Relaxed structures from a DFT study of Bi on Sc's site in ScAl7N8 (Cm)

They can include metastable forms and reference structures, such as a clean host or a free molecule. Learned potentials proposed many of the starting structures, and made any amorphous part.

A periodic cell (Al56BiN64Sc7, charge -2), relaxed in r2SCAN:
128
Lattice="-10.0372 -6.3218 -0.0035 10.0372 -6.3218 0.0035 0.0141 -6.3218 10.9645" pbc="T T T"
N 1.973 -9.495 0.017
Al -5.197 -6.32 0.02
N -3.06 -6.301 0.015
Al 5.005 -6.324 0.042
N 6.918 -6.304 0.021
N 2.047 -3.194 0.017
Al 0.054 -3.032 0.004
Al -0.016 -9.52 0.067
Al 2.608 -11.078 0.93
Al -7.346 -7.948 0.934
Al -2.498 -7.902 0.931
Al 2.518 -7.9 0.941
Al 2.542 -4.775 0.948
Al -2.483 -4.708 0.928
Al -2.519 -11.03 0.964
N -5.469 -7.904 1.044
N -0.593 -7.947 0.986
Al 7.507 -7.874 0.965
N 4.399 -7.805 1.004
N 4.416 -4.854 1.017
N -5.518 -4.743 1.034
N -0.581 -4.588 0.973
N -0.771 -10.782 1.137
N -0.719 -1.704 1.117
N 1.94 -11.058 2.735
Al 0.007 -11.028 2.738
N -8.091 -7.908 2.718
Al 0.011 -7.916 2.748
Al 0.017 -4.696 2.733
Al 0.019 -14.211 2.772
N -3.134 -11.077 2.802
Al -4.931 -7.9 2.782
N -3.039 -7.884 2.785
N 1.926 -7.921 2.756
Al 5.013 -7.882 2.763
N 6.906 -7.875 2.791
Al 5.022 -4.76 2.771
Al -4.947 -4.743 2.764
N -3.047 -4.745 2.775
N 1.929 -4.719 2.759
N -5.627 -6.322 3.541
Al 2.521 -12.639 3.618
Al -7.461 -9.474 3.648
Al -2.479 -9.489 3.644
N -0.6 -9.455 3.612
Al 2.571 -9.496 3.642
Al 7.537 -9.464 3.643
Al 2.48 -6.321 3.64
N 4.354 -6.323 3.561
N -0.619 -3.144 3.567
Al -2.448 -12.632 3.66
N -0.528 -12.628 3.688
N -5.55 -9.476 3.682
N 4.489 -9.486 3.672
Al -2.413 -6.313 3.667
N -0.505 -6.302 3.669
Sc 0.002 -15.793 5.485
Sc -5.014 -12.634 5.472
N -2.945 -12.636 5.49
Al 0.036 -12.635 5.511
N 1.992 -12.647 5.484
N -7.968 -9.477 5.474
Al -4.975 -9.473 5.509
N -3.025 -9.469 5.507
Sc 0.015 -9.468 5.523
N 2.083 -9.492 5.465
Al 5.063 -9.489 5.496
N 7.014 -9.481 5.499
Sc -5.011 -6.324 5.478
N -2.94 -6.317 5.489
Al 0.033 -6.319 5.526
N 1.989 -6.32 5.496
Al -2.45 -14.204 6.421
Al 2.547 -14.236 6.426
Al -2.449 -11.068 6.426
Al 2.55 -11.052 6.418
Al 7.577 -11.072 6.439
Al -7.483 -11.046 6.417
N -5.602 -10.954 6.449
N 4.462 -8.002 6.432
Al 2.579 -7.926 6.394
N -0.571 -14.121 6.472
N -0.574 -11.162 6.471
N 4.43 -10.975 6.454
N -5.611 -7.988 6.464
Al -2.444 -7.877 6.451
N -0.565 -7.799 6.5
N -0.577 -4.812 6.456
Al 0.017 -17.384 8.231
N -3.045 -14.248 8.218
Al 0.016 -14.203 8.243
N 1.932 -14.218 8.236
N -8.095 -11.105 8.233
Al 0.016 -11.084 8.234
N 1.935 -11.079 8.229
Al -4.946 -11.023 8.192
N -3.056 -11.024 8.223
Al 5.027 -11.037 8.217
N 6.914 -11.026 8.227
Al -5.009 -7.924 8.226
N -3.116 -7.914 8.241
N 1.993 -7.894 8.182
Al 5.101 -7.939 8.185
Al 0.063 -7.859 8.312
N -0.773 -6.268 8.868
Al -7.303 -12.676 9.048
N -5.41 -12.644 9.008
N -0.643 -12.644 9.021
N -5.663 -9.494 9.007
N 4.392 -9.469 8.993
Al -2.439 -15.806 9.139
N -0.522 -15.797 9.148
Al 2.493 -15.824 9.13
Al -2.545 -12.636 9.136
Al 2.561 -12.646 9.141
N 4.474 -12.639 9.141
Al 7.456 -12.62 9.136
Al -2.432 -9.467 9.139
N -0.536 -9.504 9.122
Al 2.517 -9.474 9.112
Bi 0.374 -6.502 10.799
N -2.982 -15.785 10.933
Sc 5.027 -15.773 10.949
N -7.235 -12.673 10.916
Sc 5.018 -9.528 10.94
N 2.058 -12.653 10.961
Sc -0.026 -12.603 10.96
N -2.957 -9.452 10.954

A periodic cell (Al56BiN64Sc7, charge -3, atomic moments summing to 0.6 μB), relaxed in r2SCAN with forces of up to 0.15 eV/Å left:
128
Lattice="-10.0372 -6.3218 -0.0035 10.0372 -6.3218 0.0035 0.0141 -6.3218 10.9645" pbc="T T T"
N 1.986 -9.481 0.016
Al -5.186 -6.32 0.019
N -3.076 -6.309 0.015
Al 4.986 -6.324 0.043
N 6.883 -6.312 0.019
N 2.042 -3.199 0.015
Al 0.043 -3.024 0.023
Al -0.009 -9.552 0.054
Al 2.609 -11.084 0.934
Al -7.394 -7.912 0.933
Al -2.503 -7.913 0.928
Al 2.513 -7.896 0.943
Al 2.531 -4.772 0.949
Al -2.493 -4.71 0.927
Al -2.546 -11.044 0.952
N -0.595 -7.966 0.983
Al 7.481 -7.888 0.954
N 4.389 -7.801 1.013
N 4.403 -4.855 1.023
N -0.588 -4.611 0.976
N -0.805 -10.784 1.128
N -5.486 -7.906 1.056
N -5.506 -4.735 1.051
N -0.785 -1.765 1.112
Al 0.016 -11.056 2.708
Al -10.012 -7.884 2.719
Al 0.006 -7.928 2.746
Al 0.011 -4.697 2.738
N -3.145 -11.081 2.801
N 1.955 -11.05 2.754
N -8.074 -7.921 2.754
Al -4.937 -7.904 2.783
N -3.04 -7.885 2.785
N 1.922 -7.92 2.759
Al 5.007 -7.882 2.768
N 6.89 -7.876 2.798
Al 5.015 -4.763 2.774
Al -4.943 -4.739 2.775
N -3.043 -4.749 2.781
N 1.926 -4.724 2.761
Al 2.525 -12.643 3.625
Al -2.478 -9.495 3.635
N -0.599 -9.475 3.599
Al 7.548 -9.46 3.637
N -5.618 -6.321 3.552
Al 2.473 -6.323 3.645
N 4.345 -6.323 3.565
N -0.61 -3.143 3.573
Al -2.451 -12.637 3.651
N -0.534 -12.635 3.681
Al -7.461 -9.477 3.655
N -5.549 -9.482 3.686
Al 2.57 -9.494 3.651
N 4.486 -9.484 3.682
Al -2.41 -6.316 3.672
N -0.503 -6.31 3.675
Sc 0.005 -15.796 5.489
N -2.943 -12.638 5.487
Al 0.031 -12.637 5.502
N 1.986 -12.645 5.488
N -7.967 -9.48 5.476
Al -4.968 -9.471 5.505
N -3.018 -9.47 5.503
Sc 0.01 -9.472 5.511
N 2.078 -9.489 5.471
Al 5.068 -9.492 5.499
N 7.019 -9.485 5.5
Sc -5.004 -6.323 5.486
N -2.934 -6.319 5.497
Al 0.036 -6.32 5.538
N 1.992 -6.321 5.498
Sc 5.024 -6.316 5.478
Al -2.45 -14.207 6.421
Al 2.542 -14.237 6.422
Al -2.449 -11.069 6.425
Al 2.544 -11.051 6.416
Al -7.477 -11.043 6.412
N -5.593 -10.951 6.436
N 4.459 -8.009 6.428
Al 2.574 -7.928 6.4
N -0.573 -14.119 6.469
N -0.574 -11.162 6.47
Al 7.592 -11.077 6.454
N 4.424 -10.976 6.456
N -5.616 -7.988 6.461
Al -2.435 -7.878 6.461
N -0.557 -7.812 6.494
N -0.565 -4.81 6.466
N -3.045 -14.252 8.216
Al 0.007 -14.207 8.24
N 1.925 -14.215 8.233
N -8.083 -11.09 8.207
Al 0.009 -11.073 8.238
N 1.928 -11.077 8.228
Al -4.944 -11.024 8.183
N -3.05 -11.024 8.221
Al 5.018 -11.036 8.22
N 6.896 -11.024 8.23
Al -5.02 -7.928 8.224
N -3.138 -7.926 8.236
N 1.987 -7.894 8.183
Al 5.097 -7.938 8.18
Al 0.056 -7.833 8.329
Al 0.021 -4.779 8.274
N -0.822 -6.293 8.848
N -5.402 -12.643 8.979
N -0.648 -12.641 9.017
N -5.67 -9.498 8.994
N 4.381 -9.467 8.988
Al -2.446 -15.813 9.141
N -0.53 -15.798 9.145
Al 2.489 -15.827 9.124
Al -7.321 -12.66 9.05
Al -2.553 -12.639 9.137
Al 2.549 -12.644 9.138
N 4.459 -12.642 9.139
Al 7.446 -12.631 9.138
Al -2.437 -9.463 9.143
N -0.532 -9.489 9.137
Al 2.506 -9.468 9.114
N -3.007 -15.788 10.931
Sc 5.001 -15.774 10.947
Bi -9.546 -12.741 10.888
N -7.142 -12.651 10.895
N -2.993 -9.473 10.941
Sc 4.99 -9.52 10.944
N 2.052 -12.652 10.96
Sc -0.036 -12.617 10.96

A periodic cell (Al56BiN64Sc7, charge -1, atomic moments summing to 0.6 μB), relaxed in r2SCAN:
128
Lattice="-10.0372 -6.3218 -0.0035 10.0372 -6.3218 0.0035 0.0141 -6.3218 10.9645" pbc="T T T"
Al 0.005 -9.514 0.049
N 1.982 -9.498 0.021
Al -5.186 -6.321 0.024
N -3.054 -6.314 0.018
Sc -0.039 -6.31 0.002
N 2.048 -6.326 0
Al 5.014 -6.323 0.039
N 6.937 -6.317 0.016
N 2.01 -3.164 0.024
Al 0.033 -3.1 0.026
Al -2.496 -7.907 0.935
Al 2.531 -7.895 0.945
Al 2.54 -4.762 0.948
Al -2.489 -4.724 0.934
Al -2.503 -11.058 0.953
Al 2.655 -11.051 0.954
N -0.593 -7.99 0.988
Al -7.35 -7.937 0.953
N -5.475 -7.901 1.037
Al 7.52 -7.891 0.96
N 4.411 -7.805 1.002
N 4.417 -4.845 1.006
N -5.495 -4.744 1.034
N -0.586 -4.619 0.983
N -0.691 -10.905 1.07
N -0.685 -1.703 1.084
N 1.949 -11.059 2.738
Al 0.026 -11.045 2.75
N -8.086 -7.909 2.73
Al 0.021 -7.924 2.745
Al 0.023 -4.71 2.741
N -3.107 -11.08 2.778
Al -10.007 -7.908 2.768
Al -4.932 -7.899 2.78
N -3.039 -7.888 2.781
N 1.933 -7.923 2.758
Al 5.028 -7.884 2.761
N 6.926 -7.881 2.781
N -3.042 -4.752 2.778
Al 5.034 -4.76 2.762
Al -4.938 -4.746 2.774
N 1.935 -4.722 2.76
N -5.624 -6.323 3.541
Al 2.528 -12.643 3.63
Al -2.491 -9.491 3.644
N -0.61 -9.48 3.57
Al 7.54 -9.471 3.646
Al 2.494 -6.322 3.641
N 4.372 -6.322 3.556
N -0.615 -3.153 3.561
Al -2.441 -12.64 3.661
N -0.519 -12.639 3.68
Al -7.454 -9.479 3.653
N -5.54 -9.482 3.677
Al 2.58 -9.491 3.654
N 4.496 -9.485 3.676
Al -2.411 -6.319 3.668
N -0.502 -6.317 3.661
Sc 0.006 -15.797 5.483
N -2.94 -12.64 5.488
Al 0.045 -12.64 5.514
N 1.998 -12.645 5.491
Sc 5.022 -12.644 5.485
N -7.964 -9.48 5.477
Al -4.973 -9.479 5.508
N -3.02 -9.48 5.501
Sc 0.008 -9.48 5.493
N 2.076 -9.488 5.476
Al 5.064 -9.485 5.505
N 7.016 -9.48 5.501
N -2.941 -6.32 5.489
Al 0.041 -6.322 5.511
N 1.994 -6.321 5.498
Sc 5.025 -6.318 5.48
Al -2.447 -14.207 6.426
Al 2.553 -14.238 6.429
Al -2.445 -11.074 6.428
Al 7.578 -11.074 6.435
Al -7.475 -11.048 6.419
Al 2.554 -11.049 6.426
N 4.453 -8.002 6.45
Al -2.453 -7.885 6.438
Al 2.571 -7.921 6.411
N -0.576 -4.823 6.448
N -0.566 -14.125 6.473
N -0.566 -11.159 6.472
N -5.594 -10.96 6.455
N 4.434 -10.971 6.464
N -5.604 -7.994 6.464
N -0.57 -7.81 6.468
N -3.043 -14.252 8.227
Al 0.027 -14.204 8.241
N 1.939 -14.216 8.24
N -8.092 -11.1 8.235
Al 0.026 -11.083 8.237
N 1.941 -11.074 8.239
Al -4.94 -11.027 8.198
N -3.047 -11.031 8.229
Al 5.032 -11.036 8.224
N 6.926 -11.032 8.231
Al -5.004 -7.927 8.225
N -3.108 -7.923 8.233
Al 0.043 -7.875 8.247
N 1.966 -7.878 8.215
Al 5.101 -7.937 8.197
Al 0.025 -4.748 8.212
N -0.756 -6.295 8.872
N -5.42 -12.644 9.029
N -0.633 -12.644 9.027
N -5.654 -9.496 9.011
N 4.391 -9.468 9.01
Al -2.427 -15.811 9.137
N -0.511 -15.809 9.144
Al 2.504 -15.82 9.129
Al -7.309 -12.657 9.064
Al -2.535 -12.641 9.14
Al 2.57 -12.644 9.143
N 4.485 -12.642 9.144
Al 7.455 -12.634 9.123
Al -2.426 -9.471 9.137
N -0.518 -9.484 9.135
Al 2.513 -9.47 9.123
Bi -9.734 -12.732 10.825
N -2.943 -15.808 10.948
Sc 5.047 -15.771 10.947
N -7.291 -12.654 10.941
Sc 5.047 -9.524 10.944
N -2.938 -9.463 10.954

A periodic cell (Al56BiN64Sc7, charge +1, atomic moments summing to 0.7 μB), relaxed in r2SCAN:
128
Lattice="-10.0372 -6.3218 -0.0035 10.0372 -6.3218 0.0035 0.0141 -6.3218 10.9645" pbc="T T T"
N 1.985 -9.495 0.023
Al 0.04 -9.441 0.023
N -7.777 -6.322 0.006
Al -4.962 -6.322 0.03
N -3.018 -6.322 0.015
N 2.072 -6.322 0.005
Al 5.032 -6.322 0.033
N 6.998 -6.322 0.02
Al 0.04 -3.202 0.022
N 1.985 -3.149 0.023
Al -2.529 -11.036 0.959
Al 2.622 -11.041 0.976
N -0.633 -10.892 1.043
N -0.583 -7.989 0.995
Al -7.416 -7.925 0.973
Al -2.469 -7.914 0.95
Al 2.554 -7.886 0.954
Al 7.509 -7.928 0.961
N -5.557 -7.818 0.995
N 4.438 -7.811 0.993
N -5.556 -4.824 0.995
Al 2.554 -4.758 0.954
N 4.438 -4.833 0.993
Al -2.469 -4.729 0.95
N -0.583 -4.654 0.995
N -0.632 -1.751 1.042
N -8.094 -7.914 2.749
Al -4.997 -11.081 2.756
N -3.089 -11.078 2.767
N 1.943 -11.052 2.753
Al 0.042 -11.033 2.795
Al -9.995 -7.931 2.791
Al -4.966 -7.886 2.76
N -3.066 -7.887 2.764
Al 0.032 -7.916 2.754
N 1.94 -7.918 2.761
Al 5.04 -7.884 2.759
N 6.948 -7.887 2.77
Al -4.965 -4.757 2.761
N -3.066 -4.756 2.763
Al 0.032 -4.727 2.754
N 1.94 -4.726 2.761
N -5.637 -6.322 3.542
N -0.627 -3.164 3.55
Al 2.523 -12.644 3.647
Al -2.512 -9.481 3.648
N -0.627 -9.479 3.55
Al 2.505 -6.322 3.649
N 4.386 -6.322 3.552
Al -2.444 -12.643 3.663
N -0.518 -12.643 3.659
Al -7.45 -9.488 3.662
N -5.537 -9.481 3.665
Al 2.588 -9.478 3.665
N 4.5 -9.484 3.668
Al 7.525 -9.484 3.651
Al -2.429 -6.322 3.663
N -0.514 -6.321 3.666
N -2.941 -12.644 5.484
Al 0.042 -12.644 5.518
N 1.992 -12.644 5.497
Sc 5.017 -12.644 5.485
N -7.967 -9.486 5.481
Al -4.98 -9.482 5.511
N -3.027 -9.486 5.5
Sc 0.001 -9.484 5.481
N 2.071 -9.48 5.484
Al 5.058 -9.483 5.515
N 7.01 -9.479 5.503
Sc 10.038 -9.482 5.484
N -2.949 -6.322 5.483
Al 0.038 -6.322 5.507
N 1.988 -6.322 5.505
Sc 5.023 -6.322 5.484
Al -2.455 -14.209 6.427
Al 2.556 -14.24 6.428
Al -7.474 -11.05 6.422
Al -2.455 -11.078 6.427
Al 7.566 -11.075 6.426
Al 2.556 -11.047 6.428
Al -2.471 -7.89 6.422
Al 2.564 -7.915 6.426
N -0.571 -14.131 6.472
N -0.571 -11.156 6.472
N -5.594 -10.97 6.471
N 4.436 -10.969 6.471
N -5.601 -7.996 6.467
N 4.444 -7.995 6.474
N -0.585 -7.811 6.459
N -0.585 -4.833 6.46
Al -4.959 -14.248 8.222
N -3.058 -14.242 8.238
Al 0.041 -14.202 8.23
N 1.948 -14.214 8.243
Al -9.995 -11.053 8.189
N -8.094 -11.09 8.245
Al 0.041 -11.086 8.23
N 1.949 -11.075 8.243
Al -4.959 -11.04 8.222
N -3.058 -11.046 8.238
Al 5.042 -11.038 8.227
N 6.948 -11.039 8.238
Al -4.995 -7.928 8.223
N -3.089 -7.927 8.234
Al 0.042 -7.914 8.192
N 1.943 -7.876 8.249
N -0.693 -6.322 8.903
N -0.612 -12.644 9.029
N -5.642 -9.491 9.023
N 4.396 -9.475 9.027
Al -2.433 -15.805 9.138
N -0.509 -15.813 9.15
Al 2.519 -15.808 9.124
Al -7.377 -12.644 9.096
N -5.489 -12.644 9.134
Al -2.496 -12.644 9.121
Al 2.587 -12.644 9.142
N 4.509 -12.644 9.147
Al 7.453 -12.644 9.105
Al -2.433 -9.483 9.137
N -0.509 -9.475 9.149
Al 2.519 -9.481 9.124
Bi -9.971 -12.643 10.937
N -2.941 -15.801 10.96
Sc 0.01 -12.644 10.962
Sc -5.005 -9.475 10.951
N -2.941 -9.486 10.96
Sc 5.032 -9.49 10.955

A periodic cell (Al28BiN32Sc3, charge +2), relaxed in HSE06 with forces of up to 0.17 eV/Å left:
64
Lattice="-5.0116 6.3218 5.4805 5.0116 6.3218 -5.4805 -5.0257 6.3218 -5.484" pbc="T T T"
Al 0.038 11.048 -8.168
N -0.636 9.492 -7.431
Al -2.518 9.484 -7.328
Al -2.454 12.643 -7.302
N -0.53 12.643 -7.31
N -2.916 6.321 -5.479
Al 0.041 6.322 -5.456
N 1.994 6.322 -5.465
Al -4.972 9.531 -5.481
N -3.036 9.473 -5.466
Sc -0.019 9.49 -5.496
N 2.047 9.481 -5.48
N -2.971 12.643 -5.484
Al -4.972 15.756 -5.481
N -3.036 15.813 -5.466
N -0.568 7.81 -4.503
Al -2.428 7.936 -4.505
Al 2.473 7.925 -4.529
N -5.619 8.001 -4.496
N -5.61 10.962 -4.497
Al -2.475 11.086 -4.54
N -0.59 11.155 -4.492
Al -2.475 14.2 -4.54
N -5.61 14.325 -4.497
N -5.619 17.286 -4.496
Al 0.046 11.033 -2.768
N -3.079 4.729 -2.73
Al 0.029 4.77 -2.727
N 1.935 4.753 -2.72
Al -4.974 7.917 -2.687
N -3.079 7.914 -2.73
Al 0.029 7.873 -2.727
N 1.935 7.889 -2.72
Al -4.986 11.032 -2.742
N -3.079 11.046 -2.728
N -3.079 14.241 -2.728
Al -4.986 14.255 -2.742
N -5.648 9.473 -1.951
N -0.639 12.643 -1.952
N -0.624 6.321 -1.924
Al -7.41 12.643 -1.888
Al -2.592 12.643 -1.852
Al -2.441 3.157 -1.821
N -0.521 3.157 -1.821
Al -2.504 6.321 -1.836
Al -7.529 9.48 -1.847
Al -2.441 9.486 -1.821
N -0.521 9.486 -1.821
N -5.519 12.643 -1.822
Al -4.98 6.321 0.031
N -3.03 6.322 0.016
Sc -0.013 6.322 0.009
Sc -5.03 9.475 -0.015
N -2.965 9.483 0
Bi -10.008 12.643 -0.009
Al -2.468 4.726 0.937
Al -2.468 7.917 0.937
N -5.602 7.81 0.988
Al -7.44 11.029 0.976
Al -2.539 11.04 0.951
N -5.579 11.155 0.977
Al -4.966 7.931 2.713
N -3.073 4.761 2.763
N -3.073 7.881 2.763

A periodic cell (Al28BiN32Sc3, charge +1, net moment 1 μB), relaxed in HSE06 with forces of up to 0.13 eV/Å left:
64
Lattice="-5.0116 6.3218 5.4805 5.0116 6.3218 -5.4805 -5.0257 6.3218 -5.484" pbc="T T T"
Al 0.025 11.035 -8.178
N -0.643 9.477 -7.416
Al -2.525 9.477 -7.321
Al -2.45 12.643 -7.3
N -0.53 12.643 -7.312
Al -2.525 15.81 -7.32
N -2.774 6.321 -5.472
N 1.984 6.321 -5.465
Al -4.989 9.515 -5.463
N -3.043 9.468 -5.461
Sc -0.005 9.484 -5.496
N 2.052 9.488 -5.484
N -2.965 12.643 -5.48
Al -4.989 15.772 -5.463
N -3.043 15.818 -5.461
Al 0.028 6.321 -5.449
N -0.543 7.822 -4.486
Al -2.41 7.923 -4.509
Al 2.486 7.926 -4.524
N -5.651 8.048 -4.456
N -5.613 10.977 -4.499
Al -2.474 11.078 -4.542
N -0.591 11.145 -4.517
Al -2.474 14.208 -4.542
N -5.613 14.309 -4.499
N -5.651 17.238 -4.456
Al 0.029 11.052 -2.775
N -3.081 4.728 -2.73
Al 0.033 4.763 -2.716
N 1.934 4.753 -2.706
Al -4.987 7.929 -2.697
N -3.081 7.914 -2.73
Al 0.033 7.879 -2.716
N 1.934 7.89 -2.706
Al -4.989 11.034 -2.745
N -3.09 11.035 -2.735
Al -4.989 14.253 -2.746
N -3.09 14.252 -2.735
N -0.698 12.643 -2.055
N -0.63 6.321 -1.925
N -5.654 9.488 -1.936
Al -7.399 12.643 -1.868
Al -2.591 12.643 -1.862
Al -2.442 3.157 -1.824
N -0.524 3.152 -1.818
Al -2.512 6.321 -1.839
Al -2.442 9.485 -1.824
N -0.524 9.491 -1.819
N -5.503 12.643 -1.832
Al -4.987 6.321 0.022
N -3.038 6.321 0.013
Sc -0.006 6.322 0.004
Sc -5.017 9.48 -0.015
N -2.96 9.476 -0.004
Bi -9.98 12.643 -0.039
Al -2.47 4.731 0.938
Al -2.47 7.912 0.938
N -5.602 7.82 0.964
Al -7.422 11.042 0.972
Al -2.526 11.039 0.956
N -5.554 11.142 0.995
Al -4.983 7.913 2.706
N -3.078 4.766 2.761
N -3.078 7.877 2.761

A periodic cell (Al28BiN32Sc3), relaxed in HSE06 with forces of up to 0.14 eV/Å left:
64
Lattice="-5.0116 6.3218 5.4805 5.0116 6.3218 -5.4805 -5.0257 6.3218 -5.484" pbc="T T T"
Al 0.01 11.037 -8.207
N -0.637 9.471 -7.42
Al -2.518 9.467 -7.317
Al -2.436 12.643 -7.292
N -0.519 12.643 -7.306
Al -0.143 6.322 -5.45
N 1.903 6.322 -5.465
N -3.04 9.456 -5.457
Sc 0.021 9.505 -5.502
N 2.065 9.497 -5.492
Sc -5.027 12.643 -5.477
N -2.961 12.643 -5.474
N -3.041 15.83 -5.457
Al -5.003 9.48 -5.449
Al -5.004 15.807 -5.449
Al -2.347 7.918 -4.514
Al 2.458 7.901 -4.534
N -5.699 8.029 -4.461
N -5.605 10.97 -4.512
Al -2.467 11.072 -4.542
N -0.584 11.153 -4.516
Al -2.467 14.214 -4.541
N -5.605 14.316 -4.512
N -5.699 17.258 -4.461
N -0.477 7.892 -4.443
Al -4.969 11.025 -2.764
Al 0.011 11.08 -2.758
Al -4.969 14.261 -2.764
N -3.08 4.733 -2.745
Al 0.06 4.749 -2.689
N 1.949 4.753 -2.685
Al -5.001 7.928 -2.726
N -3.08 7.909 -2.745
Al 0.06 7.894 -2.689
N 1.95 7.89 -2.684
N -3.078 11.02 -2.741
N -3.078 14.266 -2.741
N -0.745 12.643 -2.028
N -0.625 6.322 -1.923
N -5.648 9.493 -1.939
Al -7.343 12.643 -1.873
N -5.448 12.643 -1.916
N -0.517 3.143 -1.808
Al -2.432 3.164 -1.829
Al -2.511 6.321 -1.849
Al -7.53 9.498 -1.837
Al -2.433 9.479 -1.83
N -0.517 9.5 -1.808
Al -2.615 12.643 -1.839
Al -4.978 6.322 0.022
N -3.027 6.321 0.012
Sc -4.991 9.46 -0.021
N -2.947 9.468 -0.012
Bi -9.881 12.643 -0.038
N -7.394 12.643 -0.006
Al -2.461 4.727 0.942
Al -2.461 7.916 0.942
Al -2.554 11.063 0.946
N -5.596 7.812 0.964
Al -7.359 11.047 0.967
N -5.489 11.073 1.037
Al -5.001 7.885 2.723
N -3.08 4.773 2.761
N -3.08 7.869 2.761

A periodic cell (Al28BiN32Sc3, charge -1, net moment 1 μB), relaxed in HSE06:
64
Lattice="-5.0116 6.3218 5.4805 5.0116 6.3218 -5.4805 -5.0257 6.3218 -5.484" pbc="T T T"
Al -0.019 11.05 -8.208
N -0.652 9.472 -7.418
Al -2.532 9.468 -7.32
Al -2.452 12.644 -7.291
N -0.537 12.648 -7.291
Al -0.198 6.324 -5.463
N 1.846 6.325 -5.475
N -3.047 9.461 -5.463
Sc -0.006 9.508 -5.495
N 2.032 9.501 -5.518
N -2.973 12.639 -5.472
N -3.02 15.804 -5.466
Al -5.005 15.877 -5.469
Al -5.028 9.431 -5.449
Al -2.386 7.904 -4.537
Al 2.445 7.896 -4.546
N -5.605 10.971 -4.544
Al -2.473 11.07 -4.541
N -0.59 11.157 -4.5
Al -2.469 14.206 -4.545
N -5.612 14.347 -4.539
N -0.502 7.9 -4.441
N -5.764 8.049 -4.444
N -5.759 17.269 -4.42
N -3.101 4.738 -2.769
Al -5.032 7.919 -2.763
N -3.103 7.907 -2.758
Al -4.98 11.02 -2.791
Al -4.984 14.277 -2.789
N -3.1 14.275 -2.756
Al 0.039 4.746 -2.685
N 1.921 4.755 -2.674
Al 0.033 7.896 -2.694
N 1.919 7.883 -2.681
N -3.093 11.021 -2.748
Al 0.009 11.093 -2.719
N -0.785 12.672 -2.054
N -5.449 12.648 -1.967
Al -2.531 6.325 -1.865
N -0.648 6.32 -1.93
Al -7.534 9.492 -1.854
N -5.654 9.499 -1.948
Al -7.339 12.629 -1.91
N -0.542 3.147 -1.816
Al -2.455 3.167 -1.844
Al -2.455 9.476 -1.84
N -0.552 9.489 -1.823
Al -2.641 12.653 -1.836
Bi -9.778 12.531 -0.125
Al -4.985 6.319 0.029
N -3.032 6.325 -0.001
Sc -0.014 6.335 -0.002
Sc -5.011 9.455 -0.032
N -2.971 9.476 -0.021
N -7.302 12.634 -0.04
Al -2.461 4.716 0.911
Al -2.466 7.93 0.925
Al -7.365 11.034 0.94
Al -2.587 11.082 0.945
N -5.598 7.809 0.963
N -5.493 11.059 1.042
N -3.069 4.76 2.718
Al -5.018 7.891 2.728
N -3.089 7.87 2.748

A periodic cell (Al28BiN32Sc3, charge -2), relaxed in HSE06:
64
Lattice="-5.0116 6.3218 5.4805 5.0116 6.3218 -5.4805 -5.0257 6.3218 -5.484" pbc="T T T"
Al -0.028 11.061 -8.205
N -0.655 9.476 -7.412
Al -2.533 9.466 -7.317
Al -2.454 12.644 -7.287
N -0.539 12.654 -7.275
Al -0.197 6.321 -5.469
N 1.83 6.332 -5.472
N -3.041 9.459 -5.462
Sc -0.032 9.507 -5.48
N 1.996 9.517 -5.546
N -2.962 12.628 -5.465
N -2.974 15.767 -5.47
Al -4.981 15.942 -5.493
Al -5.041 9.414 -5.436
Al -2.424 7.871 -4.557
N -5.588 11.003 -4.564
N -5.602 14.375 -4.555
Al 2.431 7.917 -4.54
Al -2.465 11.064 -4.529
N -0.583 11.157 -4.474
Al -2.451 14.19 -4.541
N -0.521 7.889 -4.441
N -5.846 8.171 -4.379
N -5.792 17.267 -4.384
N -3.105 4.739 -2.787
Al -5.047 7.926 -2.782
N -3.113 7.902 -2.763
Al -4.978 11.025 -2.802
Al -4.985 14.291 -2.803
N -3.103 14.278 -2.762
Al 0.03 4.742 -2.674
N 1.908 4.754 -2.659
Al 0.011 7.891 -2.697
N 1.891 7.873 -2.663
N -3.094 11.023 -2.744
Al 0.029 11.096 -2.663
N -0.797 12.688 -2.054
N -5.438 12.658 -1.993
Al -2.465 3.167 -1.853
Al -2.542 6.324 -1.873
N -0.663 6.313 -1.93
Al -7.513 9.483 -1.867
N -5.633 9.517 -1.926
Al -7.323 12.609 -1.934
N -0.55 3.148 -1.813
Al -2.465 9.47 -1.844
N -0.574 9.467 -1.833
Al -2.639 12.661 -1.827
Bi -9.691 12.427 -0.159
N -7.242 12.609 -0.069
Al -4.977 6.31 0.045
N -3.027 6.329 -0.005
Sc -0.003 6.361 -0.011
Sc -5.014 9.446 -0.017
N -2.978 9.48 -0.022
Al -2.444 4.705 0.89
Al -2.454 7.94 0.919
Al -7.354 11.014 0.919
N -5.584 7.797 0.98
Al -2.597 11.092 0.952
N -5.483 11.054 1.053
N -3.04 4.742 2.685
Al -5.017 7.887 2.749
N -3.082 7.866 2.747
